First-principles data

GAM predicts that Cd on the In site in ordered In₀.₅Ga₁.₅NSb (#5) (on 1 of 4 sublattice sites) has a substitution energy E_sub of 0.43 eV.

r²SCAN predicts that As on the Ge site in PdPtGe (#186) (on 1 of 12 sublattice sites) has a substitution energy E_sub of 0.47 eV.

r²SCAN predicts that a thin film exposing the (100) face of BaTiNiAs₂ (ca. 12 Å thick) has a magnetic moment of 0.11 Bohr magnetons per atom.

GGA-PBEsol predicts that the Fe₆Co₂N(1 0 1) surface (#139) (film thickness 12.3 Å) has a calculated band gap of 0.00 eV.

r²SCAN predicts that Hf on the Y site in YZr₄Ru₅ (#123) (on 1 of 4 sublattice sites) has a unit cell dimension a of 3.275 Å, a lattice parameter c of 16.44 Å, an average nearest-neighbor distance at the 14-coordinate dopant site of 3.055 Å and a ΔV/V (per-atom volumes) of -0.932 %.

LDA gives ordered ZrSe₀.₅Te₁.₅ (#164) a density of states within about 0.4 eV of the Fermi energy of 0.300 states/eV per atom.

HSE gives the Ba₂ThAg₂Se₅(0 1 0) surface (#12) (film thickness 6.5 Å) a surface energy γ of 0.68 J m-2.

AM05 gives a neutral Zn-on-In antisite in ZrRhZnIn (#216) (pure-element reservoirs, 32-atom supercell) (remark: doubtful: it includes the strain energy of another functional's geometry) a defect formation enthalpy ΔH_f of 0.37 eV.

r²SCAN gives As on the Ge site (site 6 of 9) in ordered Ge₀.₅₆₂₅Si₀.₄₃₇₅ (#156) (on 1 of 27 sublattice sites) a unit cell dimension a of 3.931 Å, a lattice parameter c of 25.74 Å, an average nearest-neighbor distance at the 4-coordinate dopant site of 2.456 Å and a ΔV/V (per-atom volumes) of 0.197 %.

HSE gives the Y₂IrNi(1 1 0) surface (#225) (film thickness 4.8 Å) a calculated band gap of 0.00 eV.

r2SCAN+D3(BJ) gives a two-dimensional (2D) nanosheet of MgSn₇O₈ (#38) (2 monolayers) (remark: doubtful) a CBM depth below vacuum of 2.84 eV.

HSE gives BaReF₆ (#166) a magnetic moment of 0.38 Bohr magnetons per atom.

HSE predicts that the (10-10) surface of Rb2PuCl6 (P-3m1) (6.3 Å film) has a calculated band gap of 2.85 eV.

rev-vdW-DF2 predicts that a neutral Mg vacancy (site 1 of 2) in Mg2IrCuO6 (R3) (40-atom cell, from the pure elements) (remark: doubtful: it includes the strain energy of another functional's geometry) has a defect formation enthalpy ΔH_f of 6.32 eV.

r2SCAN+SOC gives the Ca₂BiF(0 0 1) surface (#14) (film thickness 13.8 Å) an IP of 3.20 eV.

SCAN+rVV10 predicts that S substituting for O (site 1 of 4) in Hf3SnO8 (P2) (1 in 16) (remark: doubtful: it includes the strain energy of another functional's geometry) has a substitution energy E_sub of 5.18 eV.

HSE predicts that La on the Ti site in L12 TiPt₃ (on 1 of 8 sublattice sites) has a density of states within about 0.4 eV of the Fermi energy of 0.204 states/eV per atom.

SG4 gives Sc₃ZnAl₃Si₂ (#189) (remark: doubtful: it includes the strain energy of another functional's geometry) a heat of formation of -0.62 eV per atom.

LDA gives the Ag₄TeO₅(1 0 0) surface (#87) (film thickness 12.4 Å) a vacuum work function of 6.66 eV.

HISS gives the (10-10) surface of Sr2Ni4GeSi (P-3m1) (10.5 Å film) a vacuum work function of 3.28 eV.

MS-PBEl predicts that Hf substituting for Zr in ScZrF6 (Fm-3m) (1 in 4) (remark: doubtful: it includes the strain energy of another functional's geometry) has a substitution energy E_sub of 0.13 eV.

HSE predicts that Te on the I site (site 2 of 2) in Cs₄AgI₃ (#65) (on 1 of 12 sublattice sites) has a calculated widest DOS gap near the Fermi level E_F of 2.373 eV, a calculated electronic gap between occupied and empty levels of 0.134 eV, a cell spin magnetic moment of 1 Bohr magnetons and a maximum atom-resolved spin moment of 0.645 Bohr magnetons.

HSE predicts that Rh on the Hf site in hafnon (HfSiO₄) (on 1 of 8 sublattice sites) has a unit cell dimension a of 6.550 Å, a lattice parameter c of 6.016 Å and a ΔV/V (per-atom volumes) of -0.311 %.

r²SCAN predicts that the RuRh₂Pt₆(1 0 0) surface (#12) (film thickness 8.2 Å) has a calculated band gap of 0.00 eV.

r2SCAN+SOC gives a neutral Rb interstitial in Rb2LiCdF6 (Fm-3m) (40-atom cell) (remark: doubtful: the average over energy may be far from the value at the Fermi level itself, and can even change the other way) a density of states within about 0.4 eV of the Fermi energy of 0.505 states/eV per atom.

HISS predicts that a neutral Si-on-C antisite in Sn₂Si₅C (#6) (32-atom simulation cell) has a density of states within about 0.4 eV of the Fermi energy of 0.111 states/eV per atom.

GGA-PBEsol predicts that Ti₂TaMo₆ (#12) has a heat of formation of -0.08 eV per atom.

SCAN predicts that Sr4Ir4Ga2SiGe (I4mm) (remark: doubtful: it includes the strain energy of another functional's geometry) has a ΔE_mix vs. P4mm Sr₂Ir₂GaGe and P4mm Sr₂Ir₂GaSi of -0.959 meV/atom.

r²SCAN predicts that the CaTl₃(1 1 1) surface (#221) (film thickness 16.5 Å) has an average nearest-neighbor distance ⟨d_NN⟩ of 3.347 Å, an extent of the slab's atomic coordinates along the surface normal of 14.07 Å and a minimum nearest-neighbour distance of 3.312 Å.

r²SCAN predicts that the (010) surface of Al2GaP2As (Imm2) (3.9 Å film) has a calculated E_g^dir of 2.408 eV.

HSE12 gives the ZrPtSi(101̄0) surface (#189) (film thickness 20.8 Å) a calculated band gap of 0.00 eV.

GGA-PBEsol predicts that a thin film exposing the (100) face of Pt₂ZnGa₂ (~14 Å thick, indexed on the ordered crystal's axes, outermost Ga replaced by In) has a density of states within about 0.2 eV of the Fermi energy of 0.355 states/eV per atom.